First-principles data

r²SCAN gives RbEu2F8 (C2/m) a mean force-constant self-term for Rb of 36 N/m, a mean force-constant self-term for Eu of 251 N/m and a mean force-constant self-term for F of 81 N/m. r²SCAN gives tetragonal BaCu₈P₄ (I4/m, No. 87) a mean force-constant self-term for Ba of 47 N/m, a mean force-constant self-term for Cu of 87 N/m and a mean force-constant self-term for P of 147 N/m. r2SCAN+rVV10 predicts that monoclinic Sr₃In₂As₄ (C2/c, No. 15) has a mean force-constant self-term for Sr of 62 N/m, a mean force-constant self-term for In of 122 N/m and a mean force-constant self-term for As of 104 N/m. r²SCAN gives orthorhombic Cu₂CdSnS₄ (Pmn2₁, No. 31) a mean force-constant self-term for Cu of 57 N/m, a mean force-constant self-term for Cd of 91 N/m, a mean force-constant self-term for Sn of 208 N/m and a mean force-constant self-term for S of 136 N/m. r2SCAN+U predicts that ilmenite-type MnSnO₃ (R-3, No. 148) has a mean force-constant self-term for Mn of 126 N/m, a mean force-constant self-term for Sn of 421 N/m and a mean force-constant self-term for O of 196 N/m. r2SCAN+rVV10 gives BiSeBr (Pnma) a mean force-constant self-term for Bi of 101 N/m, a mean force-constant self-term for Se of 111 N/m and a mean force-constant self-term for Br of 37 N/m. r²SCAN gives tetragonal RuSn₂ (I4/mcm, No. 140) a mean force-constant self-term for Ru of 127 N/m and a mean force-constant self-term for Sn of 113 N/m. r2SCAN+rVV10 predicts that monoclinic In₂Se₃ (Cc, No. 9) has a mean force-constant self-term for In of 140 N/m and a mean force-constant self-term for Se of 113 N/m. r²SCAN gives monoclinic SrGe₃S₄ (Pm, No. 6) a mean force-constant self-term for Sr of 82 N/m, a mean force-constant self-term for Ge of 102 N/m and a mean force-constant self-term for S of 99 N/m. r²SCAN predicts that trigonal Zn₄B₂S₆O₂₅ (P-3, No. 147) has a mean force-constant self-term for Zn of 133 N/m, a mean force-constant self-term for B of 490 N/m, a mean force-constant self-term for S of 1260 N/m and a mean force-constant self-term for O of 398 N/m. r2SCAN+rVV10 gives trigonal Cs₂Sn(NH₂)₆ (P-3, No. 147) a mean force-constant self-term for Cs of 42 N/m, a mean force-constant self-term for Sn of 344 N/m, a mean force-constant self-term for N of 551 N/m and a mean force-constant self-term for H of 256 N/m. r2SCAN+rVV10 gives triclinic AgBi₂F₁₂ (P-1, No. 2) a mean force-constant self-term for Ag of 210 N/m, a mean force-constant self-term for Bi of 613 N/m and a mean force-constant self-term for F of 127 N/m. r2SCAN+U gives monoclinic Bi₂NiMnO₆ (C2/c, No. 15) a mean force-constant self-term for Bi of 174 N/m, a mean force-constant self-term for Ni of 184 N/m, a mean force-constant self-term for Mn of 424 N/m and a mean force-constant self-term for O of 168 N/m. r2SCAN+U predicts that trigonal Ba₃MnTa₂O₉ (P-3m1, No. 164) has a mean force-constant self-term for Ba of 103 N/m, a mean force-constant self-term for Mn of 133 N/m, a mean force-constant self-term for Ta of 498 N/m and a mean force-constant self-term for O of 180 N/m. r²SCAN gives cubic Y₃Bi₅O₁₂ (I-43m, No. 217) a mean force-constant self-term for Y of 194 N/m, a mean force-constant self-term for Bi of 281 N/m and a mean force-constant self-term for O of 166 N/m. r2SCAN+rVV10 predicts that cinnabar (HgS) (P3₂21, No. 154) has a mean force-constant self-term for Hg of 119 N/m and a mean force-constant self-term for S of 125 N/m. r2SCAN+U gives rhombohedral GaMoF₆ (R-3, No. 148) a mean force-constant self-term for Ga of 365 N/m, a mean force-constant self-term for Mo of 423 N/m and a mean force-constant self-term for F of 146 N/m. r²SCAN gives trigonal BaZnBe₂(BO₃)₂F₂ (P-3, No. 147) a mean force-constant self-term for Ba of 110 N/m, a mean force-constant self-term for Zn of 130 N/m, a mean force-constant self-term for Be of 271 N/m, a mean force-constant self-term for B of 638 N/m, a mean force-constant self-term for O of 364 N/m and a mean force-constant self-term for F of 120 N/m. r²SCAN gives monoclinic Pb₃O(OH)₂I₂ (C2/m, No. 12) a mean force-constant self-term for Pb of 102 N/m, a mean force-constant self-term for O of 260 N/m, a mean force-constant self-term for H of 279 N/m and a mean force-constant self-term for I of 29 N/m. r²SCAN predicts that tetragonal ZrTi₂Ga₄ (I4/mmm, No. 139) has a mean force-constant self-term for Zr of 122 N/m, a mean force-constant self-term for Ti of 167 N/m and a mean force-constant self-term for Ga of 125 N/m. r²SCAN gives orthorhombic Ca₂BiO₂(AsO₄) (Cmc2₁, No. 36) a mean force-constant self-term for Ca of 125 N/m, a mean force-constant self-term for Bi of 249 N/m, a mean force-constant self-term for As of 789 N/m and a mean force-constant self-term for O of 212 N/m. r²SCAN gives rhombohedral RbScS₂ (R-3m, No. 166) a mean force-constant self-term for Rb of 41 N/m, a mean force-constant self-term for Sc of 121 N/m and a mean force-constant self-term for S of 101 N/m. r²SCAN gives monoclinic KHTeOF₄ (P2₁, No. 4) a mean force-constant self-term for K of 39 N/m, a mean force-constant self-term for H of 257 N/m, a mean force-constant self-term for Te of 488 N/m, a mean force-constant self-term for O of 426 N/m and a mean force-constant self-term for F of 97 N/m. r2SCAN+rVV10 gives orthorhombic Sr₂ZnP₂ (Cmc2₁, No. 36) a mean force-constant self-term for Sr of 89 N/m, a mean force-constant self-term for Zn of 73 N/m and a mean force-constant self-term for P of 105 N/m.